Simulation summary

formula & space group & system & theory & remark & result \\
\hline
Cu12In3Sn & P4/mmm & - & PBEsol & - & formation energy 0.02 eV per atom \\
F6 Mo1 Pb1 & P312 & -1.5% uniaxial strain along [0001] & LAK & - & computed band gap 0.57 eV \\
In4 Mn1 Pd5 & P4/mmm & - & LDA & not the ground state & density of states within about 0.2 eV of the Fermi level 0.421 states/eV per atom; spin polarisation near the Fermi level -8.51 %; largest spin moment on one atom 3.781 μB \\
Fe5 Pd1 Pt6 & Immm & - & SevenNet-l3i5 (machine-learned potential) & without LO-TO splitting & highest zone-center phonon frequency 251 cm⁻¹ \\
In1 Pd2 Ta1 & P4/mmm & on the lattice of ZrPd2In & v2-sregTM & - & density of states within about 0.2 eV of the Fermi level 0.805 states/eV per atom; mean Fermi velocity 2.968 10⁵ m/s \\
Hf1 Mn1 Mo2 & F$\bar{4}$3m & - & AM05 & - & computed band gap 0.00 eV \\
Ti5TaSb2 & P-4m2 & -2% uniaxial strain along [001] & r2SCAN & doubtful: the average over energy may be far from the value at the Fermi level itself, and can even change the other way & density of states within about 0.2 eV of the Fermi level 1.459 states/eV per atom \\
B1 Ni4 Y1 & P6/mmm & at 5 GPa & PBEsol & - & density of states within about 0.4 eV of the Fermi level 0.560 states/eV per atom \\
Al4 Ga1 N8 Sc3 & Cm & - & MACE-MPA-0+D3(BJ) (machine-learned potential) & - & lowest optical phonon at the zone centre (negative if imaginary) 110.9 cm⁻¹ \\
S8 Sn1 V1 W2 & Imm2 & -2.25% biaxial strain in the (010) plane, other dimensions held & r2SCAN+rVV10 & - & computed band gap 0.00 eV \\
Au2CdSiSe3Te & Cm & - & MACE-MPA-0 (machine-learned potential) & - & volume 27.7 Å³ per atom \\
In4 S4 Si1 & Cc & -1% uniaxial strain along [010] & PBEsol & doubtful & mean electron effective mass 0.29 electron masses \\
LaCrCl2F4 & I4/mmm & spins alternating (110) planes & r2SCAN & - & density 3.055 g/cm³; mean distance to the nearest neighbour 2.067 Å \\
La1 Rh4 Si4 Sm1 & Cmmm & +1% biaxial strain in the (010) plane & PBEsol+DMFT & - & mass enhancement of the quasiparticles 1.045 \\
Cl5 K2 Mo1 O1 & I4mm & -3% uniaxial strain along [100] & revTPSS & - & largest spin moment on one atom 0.840 μB \\
Bi1 Ni1 Zr1 & Cmcm & - & PBEsol+DMFT & - & largest lasting moment of a d shell in the paramagnet 0.033 μB; largest instantaneous moment of a d shell 1.039 μB; mass enhancement of the quasiparticles 1.078 \\
1T-HfTe$_{2}$ & P$\bar{3}$m1 & +0.75% shear strain between [1-100] and [11-20] & HSE06+D3(BJ) & doubtful: the k-mesh, or the interpolation on it, may be too coarse & density of states within about 0.2 eV of the Fermi level 0.087 states/eV per atom \\
Au1 Cl3 & P2$_{1}$/c & - & evGW@r2SCAN & - & computed band gap 4.45 eV \\
O3 Sn1 Zr1 & P4mm & - & r2SCAN & - & mean electron effective mass 0.34 electron masses \\
Be1 Mg1 O4 Zn2 & I$\bar{4}$2m & - & MACE-MPA-0 (machine-learned potential) & - & elastic constant C44 86.16 GPa; Poisson's ratio (Hill average) 0.315; longitudinal speed of sound in a polycrystal 6.809 km/s; transverse speed of sound in a polycrystal 3.541 km/s; elastic Debye temperature 534.3 K \\
Bi2 Ge1 Zr6 & P$\bar{6}$2m & P-62m order with 50% unlike pairs & TM & - & density of states within about 0.4 eV of the Fermi level 0.664 states/eV per atom \\
IrSi & P21/c & +2.4% biaxial strain in the (001) plane & BEEF-vdW & - & density of states within about 0.2 eV of the Fermi level 0.094 states/eV per atom; energy relative to the unstrained cell 16.75 meV/atom; mean in-plane stress, positive in tension 7.742 GPa \\
Cd1 Se1 Te1 Zn1 & Cc & - & LDA & doubtful: it includes the strain energy of another functional's geometry & formation energy -0.47 eV per atom \\
C1 I2 Sc2 & R$\bar{3}$m & started as R-3m & HSEsol & - & computed smallest direct gap 1.868 eV \\
Ag2 Hf1 O6 Te1 & R3 & - & r2SCAN & - & onset of strong absorption (10 per μm) 3.169 eV; reflectance at 589 nm 14.51 %; refractive index at 589 nm 2.225; extinction coefficient at 589 nm 0.099; refractive index at 193 nm 2.122; extinction coefficient at 193 nm 0.760 \\
HgCdZn2TeSe3 & Pm & - & r2SCAN50 & - & computed band gap 3.09 eV \\
Nb1 Pt3 S3 Se5 & P3m1 & +2.25% uniaxial strain along [0001] & r2SCAN+D3(BJ) & - & mean transverse strain -0.222 % \\
Co1 Cu2 & P$\bar{3}$m1 & +3% biaxial strain in the (0001) plane & PET-OMat-S (machine-learned potential) & - & energy relative to the unstrained cell 19.35 meV/atom; mean in-plane stress, positive in tension 8.366 GPa \\
Au1 Cu1 Sc3 & P2/m & - & HSE06 & - & density of states within about 0.2 eV of the Fermi level 0.548 states/eV per atom \\
Mo3 V1 & Fm$\bar{3}$m & - & LDA & - & volume 14.4 Å³ per atom \\
Al1 Pd1 Zn2 & P6$_{3}$/mmc & - & r2SCAN & - & density 7.164 g/cm³; mean distance to the nearest neighbour 2.520 Å; lattice constant a 4.217 Å; lattice constant c 7.951 Å; mean distance from the Pd site to its 11 nearest neighbours 2.662 Å \\
CsVBr6 & F-43m & - & PBEsol & doubtful: the gap is so narrow that the bands may be inverted & mean electron effective mass 1.24 electron masses \\